{"compound": "gaseous Mn(NH2)(CO)3", "system": "name: amidotricarbonylmanganese", "method": "ωB97M-V without VV10//ωB97X-D3(BJ)", "total dipole moment [D]": 2.05}
{"compound": "zinc on the hafnium site near the interface of a-HfO2 on a-In3GaZn2O8", "system": "2.0 Å into amorphous HfO2 from interface 1, site bonded to 8 O, E_F at the VBM of amorphous In3GaZn2O8, vs hcp Zn and hcp Hf", "method": "DFT-HSE06", "remark": "one site in one model; includes a wider rearrangement of the stack; not converged with the cell's size; a hybrid's energy for a metal is a doubtful reference; not checked against measurements", "ΔE_f, charge state -1 [eV]": 10.46, "ΔE_f, charge state -2 [eV]": 11.77}
{"compound": "3C-carborundum", "space_group": "F-43m", "system": "substitutional Cu on the Si site, 3C polytype, charge -1, spin 1, about C3v symmetry, nucleus: Si with 4 C at 1.86 to 1.90 Å, 3.06 Å from the atom with the most spin, mean of 6 alike", "method": "DFT-HSE06", "remark": "the isotropic part lacks core polarization", "eigenvalue of A(²⁹Si) closest to zero [MHz]": 3.86, "²⁹Si A-tensor principal component of second-largest magnitude [MHz]": 5.46, "silicon-29 hyperfine interaction along the principal axis of strongest coupling [MHz]": 5.72}
{"compound": "one adsorbed Hf atom on an Pt(100) substrate", "method": "transition-state theory on r²SCAN+rVV10", "remark": "this method missed its lab check on barriers; the prefactor is assumed, and may be tenfold off", "site-exchange rate per path with a top-layer atom, 25 °C [s⁻¹]": 280, "site-exchange rate per path with a top-layer atom, 100 °C [s⁻¹]": 28000, "site-exchange rate per path with a top-layer atom, 250 °C [s⁻¹]": 5.2e+06, "site-exchange rate per path with a top-layer atom, 400 °C [s⁻¹]": 9.5e+07}
{"compound": "reaction Co(CH2CHCH2)(CO)3* → Co(CH2CHCH)(CO)3* + H* on Si-terminated CoSi2(111) precovered with 2.7 N(CH3)2 per nm²", "system": "lateral cell area: 1.49 nm²", "method": "harmonic transition-state theory on r²SCAN+rVV10//rev-vdW-DF2", "remark": "the same calculation in rev-vdW-DF2 missed its lab check on clean surfaces' barriers; may be too fast, as any rise to the separated fragments isn't counted", "log10 k_f(200 °C) in s⁻¹": 11.1, "log10 k_f(300 °C) in s⁻¹": 11.2, "log10 k_f(400 °C) in s⁻¹": 11.3}
{"compound": "amorphous indium gallium oxide with an atomic In:Ga ratio of 2:1", "system": "In atom (with a share of the trapped electrons; neighbours O at 2.18, 2.22, 2.37, 2.38 and 2.52 Å; nearest metal Ga at 2.72 Å; 3.42 Å from the defect) at an O vacancy holding one H (charge -1; as H on metal; the missing O was bonded to 2 In and 1 Ga; nearest metals Ga at 1.9 Å, In at 2.1 Å, In at 2.3 Å, In at 3.2 Å and Ga at 3.3 Å)", "method": "DFT-r2SCAN", "remark": "not checked against measurements; a learned potential made the glass; metals trap two of the electrons, and in HSE06 such forms are almost never as stable as charge +1; without the cell's charged background, about 0.2 eV higher per unit of positive charge; with the core hole its sign may differ", "initial-state In 1s core-level binding energy shift relative to the In average in the defect-free film [eV]": 0.34, "In 1s BE shift (initial state only, same atom, defective minus pristine) [eV]": 0.04}
{"compound": "wurtzite ZnO", "space_group": "P63mc", "system": "Ga on Zn's site next to N on O's site, charge +1, spin 1/2, about Cs symmetry, nucleus: O with 4 Zn at 1.93 to 2.00 Å, 3.31 Å from the atom with the most spin, mean of 2 alike", "method": "DFT-HSE06", "smallest-magnitude principal value of the ¹⁷O hyperfine tensor [MHz]": 2.27, "oxygen-17 hyperfine interaction tensor eigenvalue with the middle absolute value [MHz]": 2.47, "¹⁷O HFC principal value A_ii (greatest in magnitude) [MHz]": -8.89, "core correction A_1c to the ¹⁷O Fermi-contact hyperfine coupling [MHz]": 2.97}
{"compound": "gaseous Zr(NEt2)", "system": "name: (diethylamido)zirconium", "method": "G0W0@ωB97X-D3(BJ)//ωB97X-D3(BJ)", "remark": "not checked against measurements; a ground state's spin is unsure", "IE of occupied level 1, numbered from the top with degenerate levels merged [eV]": 5.6, "IE of occupied level 2, numbered from the top with degenerate levels merged [eV]": 6.1, "IE of occupied level 3, numbered from the top with degenerate levels merged [eV]": 6.5, "IE of occupied level 4, numbered from the top with degenerate levels merged [eV]": 8.9, "IE of occupied level 5, numbered from the top with degenerate levels merged [eV]": 11.1, "IE of occupied level 6, numbered from the top with degenerate levels merged [eV]": 12.6}
{"compound": "gaseous RuO2H", "system": "name: hydridodioxoruthenium", "method": "binary-encounter-Bethe (BEB) theory on G0W0 levels//ωB97X-D3(BJ)", "remark": "not checked against measurements", "total EI cross section (12 eV) [Å²]": 0.152, "total EI cross section (15 eV) [Å²]": 0.885, "total EI cross section (20 eV) [Å²]": 2.67, "total EI cross section (30 eV) [Å²]": 5.19, "total EI cross section (50 eV) [Å²]": 7.49, "total EI cross section (70 eV) [Å²]": 8.22}
{"compound": "Ge", "space_group": "Fd-3m", "system": "Pt on Ge's site at the 30° Shockley partial, Burgers vector 1/6⟨112⟩, line along ⟨110⟩, glide plane (111), core structure: glide set, with its core atoms paired along the line, one defect per 16.1 Å of line", "method": "HSE06 on r²SCAN geometries", "remark": "the same calculation in r2SCAN missed its lab check in Si; an electronic state is unsure", "binding energy to the dislocation (positive = attractive) for a mid-gap Fermi level, charge state -1 at the core and 0 in the bulk [eV]": 1.11, "segregation energy to the dislocation for charge state 0, sign chosen so that positive means attraction [eV]": 1.02, "segregation energy to the dislocation for charge state -1, sign chosen so that positive means attraction [eV]": 1.19}
{"compound": "the reaction MoH2Cp2* → MoH2(Cp)* + (Cp)* on Mo(321) precovered with 6.6 CO per nm²", "system": "1.67 nm² cell", "method": "optB88-vdW//rev-vdW-DF2", "remark": "the same calculation in rev-vdW-DF2 missed its lab check on clean surfaces' barriers; an adsorbate's ring lies on the surface, and has nearly left its metal; the barrier may be too high, as the path starts above the reactants' lowest state", "forward activation barrier from the adsorbed reactant [eV]": 0.53}
{"compound": "Ir (iridium)", "space_group": "Fm-3m", "system": "unsupported (111) film with a thickness of 3.11 nm, made, slab of 14 atomic layers, ordered N adlayer (7.8 atoms/nm²) on the top surface, 300 K, transport along [10-1]", "method": "PBEsol + non-self-consistent spin-orbit coupling on rescaled r²SCAN geometries", "remark": "not checked against measurements", "width-normalised ballistic conductance for a chemical potential shift of -0.2 eV [G₀/nm]": 53.8, "width-normalised ballistic conductance for a chemical potential shift of -0.1 eV [G₀/nm]": 54.4, "width-normalised ballistic conductance for a chemical potential shift of +0.1 eV [G₀/nm]": 53.2, "width-normalised ballistic conductance for a chemical potential shift of +0.2 eV [G₀/nm]": 52.3}